DFT results

the bcc Mo(110) / CrB-type HfAl(001) junction (listed from the bottom up, matched at 12:5 surface cells, strained by up to 2.6%, close-packed rows parallel) was studied in r²SCAN (remark: an idealized interface), where its interlayer spacing between the lower Mo and the upper HfAl equals 2.28 Å, its shortest Mo-Al distance between the lower Mo and the upper HfAl equals 2.54 Å and its shortest Mo-Hf distance between the lower Mo and the upper HfAl equals 2.80 Å.
the hcp Ru(0001) / L10 TiAl(101) junction (listed from the bottom up, matched at 4:2 surface cells, strained by up to 2.7%, close-packed rows parallel) was studied in r²SCAN (remark: an idealized interface), where its interlayer spacing between the lower Ru and the upper TiAl equals 2.10 Å, its shortest Ru-Al distance between the lower Ru and the upper TiAl equals 2.61 Å and its shortest Ru-Ti distance between the lower Ru and the upper TiAl equals 2.62 Å.
the fcc Rh(111)/TiN(111)/fcc Rh(111) junction with 7 atomic layers of Ti-terminated rock-salt TiN (listed from the bottom up, matched at 9:7:9 surface cells, strained by up to 1.2%, each crystal's close-packed rows turned from the last one's by 19° then 19°, the two leads twinned) was studied in r²SCAN (remark: an idealized interface), where its interfacial interlayer distance at the lower Rh/TiN interface equals 2.14 Å, its nearest-neighbour Rh–N spacing (minimum) between the underlying Rh and the TiN equals 3.36 Å and its nearest-neighbour Rh–Ti spacing (minimum) between the underlying Rh and the TiN equals 2.32 Å.
the junction of two (111)-oriented face-centered cubic iridium crystals separated by 7 atomic planes of (110)-oriented body-centered cubic molybdenum (listed from the bottom up, matched at 15:14:15 surface cells, strained by up to 1.4%, each crystal's close-packed rows turned from the last one's by 11° then 11°, the two leads aligned) was studied in r²SCAN (remark: an idealized interface), where its interlayer separation d (Mo/upper Ir) equals 2.29 Å and its minimum Mo–Ir distance between the Mo and the top Ir equals 2.48 Å.
the L12 Al3Sc(111) / 4 atomic planes of W2N (fcc metal with ordered N in half of its octahedral holes)(001) / L12 Al3Sc(111) junction (listed from the bottom up, matched at 3:5:3 surface cells, strained by up to 3.1%, close-packed rows parallel, the two leads twinned) was studied in r²SCAN (remark: an idealized interface), where its interplanar spacing across the interface between W2N and the upper Al3Sc equals 2.41 Å, its shortest N-Al distance across the top W2N/Al3Sc interface equals 2.14 Å, its shortest N-Sc distance across the top W2N/Al3Sc interface equals 2.32 Å, its shortest W-Al distance across the top W2N/Al3Sc interface equals 2.66 Å and its shortest W-Sc distance across the top W2N/Al3Sc interface equals 2.90 Å.
the MnP-type NiSi(010) / CsCl-type RhAl(110) junction (listed from the bottom up, matched at 4:9 surface cells, strained by up to 2.1%, each crystal's close-packed rows turned from the last one's by 9°) was studied in r²SCAN (remark: an idealized interface), where its interlayer spacing (between the lower NiSi and the upper RhAl) equals 2.12 Å, its d_min(Si–Al) between the lower NiSi and the upper RhAl equals 2.48 Å, its d_min(Si–Rh) between the lower NiSi and the upper RhAl equals 2.31 Å, its d_min(Ni–Al) between the lower NiSi and the upper RhAl equals 2.39 Å and its d_min(Ni–Rh) between the lower NiSi and the upper RhAl equals 2.55 Å.
Within r²SCAN, the bcc-W(110)/hcp-Ti(0001)/bcc-W(110) trilayer with 4 atomic layers of Ti (listed from the bottom up, matched at 15:14:15 surface cells, strained by up to 1.3%, close-packed rows parallel) (remark: an idealized interface) is found to have a plane-to-plane distance from the lowest titanium layer to the tungsten layer directly beneath it of 2.29 Å and a shortest W–Ti bond length between the bottom W and the Ti film of 2.68 Å.
the fcc Cu(111) / 4 atomic planes of CsCl-type RuAl(110) / fcc Cu(111) junction (listed from the bottom up, matched at 18:8:18 surface cells, strained by up to 1.6%, close-packed rows parallel, the two leads aligned) was studied in r²SCAN (remark: an idealized interface), where its interfacial interlayer distance at the upper RuAl/Cu interface equals 2.23 Å, its minimum Al-Cu distance at the interface between the RuAl and the upper Cu equals 2.46 Å and its minimum Ru-Cu distance at the interface between the RuAl and the upper Cu equals 2.45 Å.
the bcc-Mo(110)/hcp-Re(0001)/bcc-Mo(110) trilayer with 4 atomic layers of Re (listed from the bottom up, matched at 14:15:14 surface cells, strained by up to 0.9%, each crystal's close-packed rows turned from the last one's by 11° then 11°) was studied in r²SCAN (remark: an idealized interface), where its interlayer separation d (Re/upper Mo) equals 2.33 Å and its minimum Re–Mo distance between the Re and the top Mo equals 2.54 Å.
the bcc W(110) / 2 atomic planes of bcc Mo(110) / bcc W(110) junction (listed from the bottom up, strained by up to 0.4%, close-packed rows parallel) was studied in r²SCAN (remark: an idealized interface), where its plane-to-plane distance from the lowest molybdenum layer to the tungsten layer directly beneath it equals 2.23 Å and its shortest W–Mo bond length between the bottom W and the Mo film equals 2.74 Å.
Within r²SCAN, the bcc Mo(110) / Zr-terminated CrB-type ZrSi(010) junction (listed from the bottom up, matched at 12:6 surface cells, strained by up to 1.7%, close-packed rows parallel) (remark: an idealized interface) is found to have an interlayer spacing between the lower Mo and the upper ZrSi of 2.45 Å, a shortest Mo-Si distance between the lower Mo and the upper ZrSi of 2.54 Å and a shortest Mo-Zr distance between the lower Mo and the upper ZrSi of 2.67 Å.
Within r²SCAN, an hcp-Ru/rock-salt-TaN/hcp-Ru stack with (0001) electrodes and an 3-atomic-layer, Ta-terminated TaN(111) barrier (listed from the bottom up, matched at 4:3:4 surface cells, strained by up to 0.3%, each crystal's close-packed rows turned from the last one's by 30° then 30°) (remark: an idealized interface) is found to have an interfacial interlayer distance at the lower Ru/TaN interface of 2.20 Å, a nearest-neighbour Ru–N spacing (minimum) between the underlying Ru and the TaN of 3.60 Å and a nearest-neighbour Ru–Ta spacing (minimum) between the underlying Ru and the TaN of 2.46 Å.
Within r²SCAN, the C11b MoSi2(110) / 7 atomic planes of Ti-terminated rock-salt TiN(111) / C11b MoSi2(110) junction (listed from the bottom up, matched at 3:7:3 surface cells, strained by up to 0.8%, each crystal's close-packed rows turned from the last one's by 19° then 19°) (remark: an idealized interface) is found to have an interplanar spacing across the interface between TiN and the upper MoSi2 of 2.32 Å, a shortest N-Si distance across the top TiN/MoSi2 interface of 3.42 Å, a shortest N-Mo distance across the top TiN/MoSi2 interface of 3.64 Å, a shortest Ti-Si distance across the top TiN/MoSi2 interface of 2.47 Å and a shortest Ti-Mo distance across the top TiN/MoSi2 interface of 2.63 Å.
Within r²SCAN+rVV10, the hcp Ru(0001) / one sheet of graphene / CsCl-type NiAl(110) junction (listed from the bottom up, matched at 15:18:8 surface cells, strained by up to 2.6%, each crystal's close-packed rows turned from the last one's by 18° then 19°, taking the sheet's zigzag rows) (remark: an idealized interface; a lower structure may exist) is found to have an interlayer spacing (between the graphene and the upper NiAl) of 3.46 Å, a shortest C-Al distance (between the graphene and the upper NiAl) of 3.10 Å and a shortest C-Ni distance (between the graphene and the upper NiAl) of 3.02 Å.
the fcc Cu(111) / W-terminated W5Si3-type W5Si3(110) junction (listed from the bottom up, matched at 12:2 surface cells, strained by up to 1.8%, close-packed rows parallel) was studied in r²SCAN (remark: an idealized interface; a lower structure may exist), where its interlayer spacing between the lower Cu and the upper W5Si3 equals 1.71 Å, its shortest Cu-Si distance between the lower Cu and the upper W5Si3 equals 2.31 Å and its shortest Cu-W distance between the lower Cu and the upper W5Si3 equals 2.53 Å.
Within r²SCAN, the Cu/Re/Cu trilayer of fcc Cu(111) and hcp Re(0001), the Re being 4 atomic planes thick (listed from the bottom up, matched at 16:13:16 surface cells, strained by up to 1.1%, each crystal's close-packed rows turned from the last one's by 14° then 14°, the two leads aligned) (remark: an idealized interface) is found to have a plane-to-plane distance from the lowest rhenium layer to the copper layer directly beneath it of 2.30 Å and a shortest Cu–Re bond length between the bottom Cu and the Re film of 2.51 Å.
the C54 TiSi2(001) / 4 atomic planes of W2N (fcc metal with ordered N in half of its octahedral holes)(001) / C54 TiSi2(001) junction (listed from the bottom up, matched at 7:8:7 surface cells, strained by up to 2.5%, each crystal's close-packed rows turned from the last one's by 14° then 14°, with a the shortest axis and c the longest) was studied in r²SCAN (remark: an idealized interface; a layer is distorted or partly rebuilt), where its interlayer spacing at the bottom TiSi2/W2N interface equals 2.25 Å, its minimum Si–N separation across the lower TiSi2/W2N interface equals 2.99 Å, its minimum Si–W separation across the lower TiSi2/W2N interface equals 2.43 Å, its minimum Ti–N separation across the lower TiSi2/W2N interface equals 2.22 Å and its minimum Ti–W separation across the lower TiSi2/W2N interface equals 2.61 Å.
a junction of two C11b MoSi2(110) leads separated by 11 atomic planes of Ta-terminated NaCl-type TaN(111) (listed from the bottom up, matched at 3:7:3 surface cells, strained by up to 3.3%, each crystal's close-packed rows turned from the last one's by 19° then 19°) was studied in r²SCAN (remark: an idealized interface; a lower structure may exist), where its interlayer spacing at the bottom MoSi2/TaN interface equals 2.33 Å, its minimum Si–N separation across the lower MoSi2/TaN interface equals 3.66 Å, its minimum Si–Ta separation across the lower MoSi2/TaN interface equals 2.48 Å, its minimum Mo–N separation across the lower MoSi2/TaN interface equals 3.73 Å and its minimum Mo–Ta separation across the lower MoSi2/TaN interface equals 2.66 Å.
Within r²SCAN, the hcp Ru(0001) / Al3-terminated C15 Al2Ca(111) junction (listed from the bottom up, matched at 4:1 surface cells, strained by up to 2.2%, close-packed rows parallel) (remark: an idealized interface) is found to have an interlayer spacing between the lower Ru and the upper Al2Ca of 1.98 Å, a shortest Ru-Al distance between the lower Ru and the upper Al2Ca of 2.55 Å and a shortest Ru-Ca distance between the lower Ru and the upper Al2Ca of 3.83 Å.
Within r²SCAN, the fcc Ir(111) / 1 atomic plane of bcc Ta(110) / fcc Ir(111) junction (listed from the bottom up, matched at 6:5:6 surface cells, strained by up to 0.9%, each crystal's close-packed rows turned from the last one's by 19° then 19°, the two leads aligned) (remark: an idealized interface) is found to have an interlayer separation d (Ta/upper Ir) of 2.28 Å and a minimum Ta–Ir distance between the Ta and the top Ir of 2.54 Å.
the Si-terminated fluorite NiSi2(111) / 7 atomic planes of N-terminated rock-salt TaN(111) / Si-terminated fluorite NiSi2(111) junction (listed from the bottom up, matched at 3:4:3 surface cells, strained by up to 3%, each crystal's close-packed rows turned from the last one's by 30° then 30°, the two leads aligned) was studied in r²SCAN (remark: an idealized interface), where its interplanar spacing across the interface between TaN and the upper NiSi2 equals 1.56 Å, its shortest N-Si distance across the top TaN/NiSi2 interface equals 1.79 Å, its shortest N-Ni distance across the top TaN/NiSi2 interface equals 2.60 Å, its shortest Ta-Si distance across the top TaN/NiSi2 interface equals 2.69 Å and its shortest Ta-Ni distance across the top TaN/NiSi2 interface equals 2.90 Å.
the junction with 2 atomic layers of NaCl-type TiN(001) sandwiched between bcc W(110) electrodes (listed from the bottom up, matched at 15:12:15 surface cells, strained by up to 2.2%, each crystal's close-packed rows turned from the last one's by 8° then 8°) was studied in r²SCAN (remark: an idealized interface), where its interfacial interlayer distance at the lower W/TiN interface equals 2.12 Å, its nearest-neighbour W–N spacing (minimum) between the underlying W and the TiN equals 2.10 Å and its nearest-neighbour W–Ti spacing (minimum) between the underlying W and the TiN equals 2.65 Å.
Within r²SCAN, the hcp Ru(0001) / Ti-terminated Mn5Si3-type Ti5Si3(10-10) junction (listed from the bottom up, matched at 17:3 surface cells, strained by up to 2.5%, each crystal's close-packed rows turned from the last one's by 13°) (remark: an idealized interface) is found to have an interlayer spacing between the lower Ru and the upper Ti5Si3 of 2.08 Å, a shortest Ru-Si distance between the lower Ru and the upper Ti5Si3 of 2.50 Å and a shortest Ru-Ti distance between the lower Ru and the upper Ti5Si3 of 2.30 Å.
Within r²SCAN, the hcp Ru(0001) / 12 atomic planes of O-terminated rutile RuO2(100) / hcp Ru(0001) junction (listed from the bottom up, matched at 12:5:12 surface cells, strained by up to 3%, close-packed rows parallel) (remark: an idealized interface; a layer is distorted or partly rebuilt; a lower structure may exist) is found to have an interfacial interlayer distance at the lower Ru/RuO2 interface of 1.57 Å, a nearest-neighbour Ru–O spacing (minimum) between the underlying Ru and the RuO2 of 1.99 Å and a shortest Ru-Ru distance (between the lower Ru and the RuO2) of 2.51 Å.
Within r²SCAN, the fcc Cu(111) / 1 atomic plane of bcc Ta(110) / fcc Cu(111) junction (listed from the bottom up, matched at 14:10:14 surface cells, strained by up to 2.1%, each crystal's close-packed rows turned from the last one's by 9° then 9°, the two leads aligned) (remark: an idealized interface; a layer is distorted or partly rebuilt; a lower structure may exist) is found to have an interlayer separation d (Ta/upper Cu) of 2.28 Å and a minimum Ta–Cu distance between the Ta and the top Cu of 2.60 Å.
Within r²SCAN, the bcc W(110) / C49 ZrSi2(001) junction (listed from the bottom up, matched at 12:3 surface cells, strained by up to 2.2%, each crystal's close-packed rows turned from the last one's by 17°) (remark: an idealized interface) is found to have an interlayer spacing between the lower W and the upper ZrSi2 of 2.19 Å, a shortest W-Si distance between the lower W and the upper ZrSi2 of 2.47 Å and a shortest W-Zr distance between the lower W and the upper ZrSi2 of 2.79 Å.
Within r²SCAN+rVV10, the hcp Ru(0001) / one sheet of graphene / hcp Ru(0001) junction (listed from the bottom up, matched at 13:16:13 surface cells, strained by up to 0.5%, each crystal's close-packed rows turned from the last one's by 14° then 14°, taking the sheet's zigzag rows) (remark: an idealized interface; a layer is distorted or partly rebuilt) is found to have an interlayer spacing (between the graphene and the upper Ru) of 2.55 Å and a shortest C-Ru distance (between the graphene and the upper Ru) of 2.20 Å.
the bcc Mo(110) / D513 Ni2Al3(11-20) junction (listed from the bottom up, matched at 9:2 surface cells, strained by up to 1.9%, each crystal's close-packed rows turned from the last one's by 12°) was studied in r²SCAN (remark: an idealized interface), where its interlayer spacing between the lower Mo and the upper Ni2Al3 equals 2.26 Å, its shortest Mo-Al distance between the lower Mo and the upper Ni2Al3 equals 2.62 Å and its shortest Mo-Ni distance between the lower Mo and the upper Ni2Al3 equals 2.55 Å.
the hcp Ru(0001) / 4 atomic planes of bcc Ta(110) / fcc Rh(111) junction (listed from the bottom up, matched at 11:9:11 surface cells, strained by up to 0.3%, each crystal's close-packed rows turned from the last one's by 5° then 5°) was studied in r²SCAN (remark: an idealized interface), where its plane-to-plane distance from the lowest tantalum layer to the ruthenium layer directly beneath it equals 2.28 Å and its shortest Ru–Ta bond length between the bottom Ru and the Ta film equals 2.58 Å.
Within r²SCAN, the fcc Rh(111)/Os2Al3-type Ru2Al3(110) interface (listed from the bottom up, matched at 15:3 surface cells, strained by up to 1.5%, each crystal's close-packed rows turned from the last one's by 25°) (remark: an idealized interface) is found to have an interlayer spacing between the lower Rh and the upper Ru2Al3 of 2.23 Å, a shortest Rh-Al distance between the lower Rh and the upper Ru2Al3 of 2.36 Å and a shortest Rh-Ru distance between the lower Rh and the upper Ru2Al3 of 2.43 Å.
Within r²SCAN, the fcc Cu(111) / bcc Mo(110) junction (listed from the bottom up, matched at 11:9 surface cells, strained by up to 1%, each crystal's close-packed rows turned from the last one's by 5°) (remark: an idealized interface) is found to have an interfacial spacing for molybdenum on top of copper of 2.26 Å and a minimum interatomic distance d_min between the lower Cu slab and the upper Mo slab of 2.64 Å.
the Si-terminated fluorite NiSi2(111) / 7 atomic planes of N-terminated rock-salt TiN(111) / Si-terminated fluorite NiSi2(111) junction (listed from the bottom up, matched at 7:12:7 surface cells, strained by up to 1.9%, each crystal's close-packed rows turned from the last one's by 11° then 11°, the two leads aligned) was studied in r²SCAN (remark: an idealized interface), where its interlayer spacing at the bottom NiSi2/TiN interface equals 1.36 Å, its minimum Si–N separation across the lower NiSi2/TiN interface equals 1.72 Å, its minimum Si–Ti separation across the lower NiSi2/TiN interface equals 2.61 Å, its minimum Ni–N separation across the lower NiSi2/TiN interface equals 2.15 Å and its minimum Ni–Ti separation across the lower NiSi2/TiN interface equals 3.41 Å.